With r2SCAN+rVV10, we obtain for KCuSc₂S₄ (R3m) a bulk modulus B_0 of 70 GPa.

Calculations on InGaSbAs (P3m1) with r2SCAN+rVV10 yield a bulk modulus B_0 of 57 GPa.